Calculated properties

monoclinic Sn₅HgSe₆ (C2/m), (010) facet, t_film = 18.8 Å
functional: LDA
WF: 4.51 eV

hexagonal BaMn₃As₃ (P6₃/m), (0001) facet, t_film = 10.2 Å
functional: optB88-vdW
WF: 3.87 eV

tetragonal Ca₂Ir₂In (P4/mbm), (100) facet, t_film = 10.3 Å
functional: PBEsol
WF: 3.06 eV

hexagonal ZrPdAg (P6₃/mmc), (112̄0) facet, t_film = 9.4 Å
functional: rev-vdW-DF2
WF: 4.28 eV

cubic LaIrGe (P2₁3), (001) facet, t_film = 12.9 Å
functional: vdW-DF2
WF: 3.29 eV

orthorhombic Ru₅Ir₆Co (Immm), (001) facet, t_film = 17.0 Å
functional: optPBE-vdW
remark: doubtful
WF: 5.45 eV

IrGeP (Pmn21), (110) surface, 10.1 Å film
functional: PBEsol
WF: 4.90 eV

rhombohedral MgNi₄Ga₃ (R3̄m), (101̄0) facet, t_film = 4.7 Å
functional: PBEsol
remark: doubtful: the cells may differ in a second way, such as a distortion that only some of them made, so their differences needn't come from the stated change
WF: 3.90 eV

Au4In2Sb (R-3m), (10-11) surface, 9.3 Å film
functional: PBEsol
remark: doubtful: the cells may differ in a second way, such as a distortion that only some of them made, so their differences needn't come from the stated change
WF: 4.58 eV

hexagonal ScV₂B₆ (P6/mmm), (101̄0) facet, t_film = 13.6 Å
functional: HSE06
WF: 5.57 eV

orthorhombic WPt₂Ge₃ (Pmc2₁), (110) facet, t_film = 10.1 Å
functional: r2SCAN+SOC
WF: 4.81 eV

tetragonal BaMgPtGe₂ (I4̄m2), (100) facet, t_film = 6.6 Å
functional: LDA
WF: 3.59 eV

CsMo3Te3 (P63/m), (0001) surface, 11.4 Å film
functional: r2SCAN
WF: 4.23 eV

orthorhombic La₃Pt₃Ni (Imm2), (100) facet, t_film = 6.0 Å
functional: PBEsol
WF: 3.53 eV

hexagonal VAu₃ (P6₃/mmc), (0001) facet, t_film = 9.2 Å
functional: PBEsol
remark: not the ground state
WF: 4.86 eV

tetragonal YCu₄Zn₂ (I4/mmm), (101) facet, t_film = 3.9 Å
functional: vdW-DF3-opt1
WF: 4.66 eV

CaNi₂Ga₂, (100) film, ≈8 Å thick, Ca → Li substitution at the outermost Ca sites
functional: PBEsol
WF: 4.25 eV

monoclinic Au₅In (P2/m), (110) facet, t_film = 8.5 Å
functional: r2SCAN
remark: doubtful: the cells may differ in a second way, such as a distortion that only some of them made, so their differences needn't come from the stated change
WF: 4.73 eV

orthorhombic Au₃Sb₂ (Ibam), (010) facet, t_film = 22.7 Å
functional: LDA
WF: 4.77 eV

HfZrTa₂Si₂, (100) film, ≈8 Å thick, Ta → V substitution at the outermost Ta sites
functional: HISS
WF: 4.19 eV

monoclinic Fe₃Pt₄Ni₂ (C2/m), (100) facet, t_film = 7.8 Å
functional: HSE06
WF: 4.35 eV

cubic MgAg₂Zn (Fm3̄m), (110) facet, t_film = 11.3 Å
functional: vdW-DF3-opt2
WF: 4.50 eV

tetragonal MnIr₄ (I4/m), (001) facet, t_film = 7.6 Å
functional: BLYP
remark: not the ground state
WF: 4.59 eV

tetragonal HfPtPd₂ (I4/mmm), (100) facet, t_film = 4.0 Å
functional: PBEsol
WF: 4.52 eV

tetragonal SrAu₂Zn₂ (I4/mmm), (100) facet, t_film = 8.4 Å
functional: r2SCAN
WF: 3.64 eV

tetragonal ZrAu₂Al₂ (P4/nmm), (100) facet, t_film = 8.1 Å
functional: HISS
WF: 4.60 eV

VPt8 (I4/mmm), (110) surface, 17.6 Å film
functional: HSEsol
WF: 5.52 eV

WPd5Cu4 (P4/mmm), (110) surface, 3.9 Å film
functional: r2SCAN+SOC
WF: 4.87 eV

cubic CoNiZnGe (F4̄3m), (110) facet, t_film = 8.1 Å
functional: r2SCAN
WF: 4.76 eV

orthorhombic Sc₃Cu (Pnma), (010) facet, t_film = 8.7 Å
functional: EV93
WF: 2.89 eV

Pt₃Cu, (110) film, ~10 Å thick ({100} of the parent cubic lattice), outermost Pt replaced by Ni
functional: r2SCAN
remark: doubtful
WF: 4.45 eV

trigonal MoCrC (P3m1), (112̄0) facet, t_film = 7.3 Å
functional: r2SCAN
WF: 4.05 eV